DFT results

CuSbTi [No. 139], neutral copper self-interstitial, 30-atom cell
functional: r2SCAN
density of states within about 0.4 eV of the Fermi level: 0.606 states/eV per atom

B11 AuTi [No. 129], substitutional silver impurity at the gold site, 1 in 16
functional: r2SCAN
density of states within about 0.4 eV of the Fermi level: 0.533 states/eV per atom

MoSbTi2 [No. 123], substitutional silver impurity at the titanium site, 1 in 16
functional: r2SCAN+D3(BJ)-ATM+SOC
density of states within about 0.4 eV of the Fermi level: 0.649 states/eV per atom

Ba2IrO6Sc [No. 225], neutral barium self-interstitial, 30-atom cell
functional: HSE06
density of states within about 0.4 eV of the Fermi level: 0.057 states/eV per atom
spin polarisation near the Fermi level: -63.15 %
net spin moment of the cell: 4 μB
largest spin moment on one atom: 0.972 μB

ordered Sn0.375Ge0.625 [No. 115]
functional: HSE06
density of states within about 0.4 eV of the Fermi level: 0.036 states/eV per atom

MoSe8VW2 [No. 25], substitutional antimony impurity at the tungsten site (site 2 of 2), 1 in 4
functional: r2SCAN
density of states within about 0.4 eV of the Fermi level: 0.433 states/eV per atom

Ge7Sn5 [No. 115], substitutional antimony impurity at the germanium site (site 4 of 4), 1 in 14
functional: HSEsol
density of states within about 0.4 eV of the Fermi level: 0.194 states/eV per atom

AuOP2Y2 [No. 12], substitutional chlorine impurity at the oxygen site, 1 in 6
functional: HSE12
density of states within about 0.4 eV of the Fermi level: 0.129 states/eV per atom

Mg2Sc3Hf [P4/mmm], neutral Sc interstitial, 24-atom cell
functional: r2SCAN
density of states within about 0.4 eV of the Fermi level: 1.022 states/eV per atom

ordered Sc2Te0.75Se0.25 [No. 38]
functional: rMS-RPBEl
density of states within about 0.4 eV of the Fermi level: 0.844 states/eV per atom

1T-Te2Zr, substitutional calcium impurity at the zirconium site, 1 in 9
functional: HSE12
remark: doubtful
density of states within about 0.4 eV of the Fermi level: 0.200 states/eV per atom

ordered Mo0.5W0.5Ru2Ni2 [No. 38]
functional: MS2
density of states within about 0.4 eV of the Fermi level: 1.176 states/eV per atom

YPt2B2C [I4/mmm], N substituting for C, 11.1% N
functional: r2SCAN+SOC
density of states within about 0.4 eV of the Fermi level: 0.286 states/eV per atom

V5Mn6Al [Immm], neutral Mn vacancy (next to 2 Al, 6 Mn and 6 V), 24-atom cell
functional: r2SCAN
remark: doubtful
density of states within about 0.4 eV of the Fermi level: 0.550 states/eV per atom
spin polarisation near the Fermi level: -4.83 %
net spin moment of the cell: 7.071 μB
largest spin moment on one atom: 2.997 μB

AuCl2 [No. 64]
functional: optB88-vdW
density of states within about 0.4 eV of the Fermi level: 0.533 states/eV per atom

Cu2O3Zn [No. 59]
functional: r2SCAN
density of states within about 0.4 eV of the Fermi level: 0.329 states/eV per atom

GaAl5 [P-3m1], In substituting for Ga, 1 in 4
functional: PBEsol+D3(BJ)
density of states within about 0.4 eV of the Fermi level: 0.411 states/eV per atom

CrGaNi14 [No. 123], neutral antisite gallium on the nickel sublattice (site 2 of 5), 32-atom cell
functional: PBEsol
density of states within about 0.4 eV of the Fermi level: 1.413 states/eV per atom
spin polarisation near the Fermi level: -21.60 %
net spin moment of the cell: 8.046 μB
largest spin moment on one atom: 0.612 μB

GaSn2Y6 [No. 189], neutral tin vacancy, 27-atom cell
functional: HSE06
density of states within about 0.4 eV of the Fermi level: 0.974 states/eV per atom

AgGa2Sc4Zn [No. 166], substitutional titanium impurity at the scandium site (8-fold site), 1 in 16
functional: HISS
density of states within about 0.4 eV of the Fermi level: 0.409 states/eV per atom
spin polarisation near the Fermi level: -3.87 %
largest spin moment on one atom: 1.552 μB

LaZr8 [No. 139]
functional: PBEsol
density of states within about 0.4 eV of the Fermi level: 1.364 states/eV per atom

AgLa2Pt3Si4 [No. 115], substitutional germanium impurity at the silicon site (site 1 of 3), 12.5% Ge
functional: r2SCAN+SOC
density of states within about 0.4 eV of the Fermi level: 0.403 states/eV per atom

CdLuNi4 [No. 216], neutral antisite nickel on the cadmium sublattice, 24-atom cell
functional: r2SCAN+rVV10
density of states within about 0.4 eV of the Fermi level: 0.996 states/eV per atom

face-centered cubic Rh, vanadium substitutional, 6.25% V
functional: vdW-DF3-opt2
density of states within about 0.4 eV of the Fermi level: 1.286 states/eV per atom

Bi3KZn4 [No. 166]
functional: r2SCAN
density of states within about 0.4 eV of the Fermi level: 0.161 states/eV per atom

MnFe2Si [Fm-3m], Pt substituting for Si, 1 in 8
functional: vdW-DF-cx
density of states within about 0.4 eV of the Fermi level: 0.964 states/eV per atom
spin polarisation near the Fermi level: 65.77 %
net spin moment of the cell: 20.48 μB
largest spin moment on one atom: 2.347 μB

Ag3HfS4 [No. 215]
functional: HISS
density of states within about 0.4 eV of the Fermi level: 0.591 states/eV per atom

Ti2Nb2Ge7Si [C2], neutral Ge-on-Nb antisite (next to 9 Ge and 1 Si), 24-atom cell
functional: PBEsol
density of states within about 0.4 eV of the Fermi level: 0.373 states/eV per atom

AgCa2Ge3Zn4 [No. 115]
functional: LDA
density of states within about 0.4 eV of the Fermi level: 0.267 states/eV per atom

Ir3Ga2Al [P4/mmm], In substituting for Ga, 1 in 8
functional: r2SCAN
remark: doubtful: the average over energy may be far from the value at the Fermi level itself, and can even change the other way
density of states within about 0.4 eV of the Fermi level: 0.249 states/eV per atom

C5Nb2Si2Zr [No. 156]
functional: rVV10
density of states within about 0.4 eV of the Fermi level: 0.299 states/eV per atom

N3Nb2Ta [No. 164], substitutional phosphorus impurity at the nitrogen site (site 4 of 4), 1 in 24
functional: HSE06
density of states within about 0.4 eV of the Fermi level: 0.156 states/eV per atom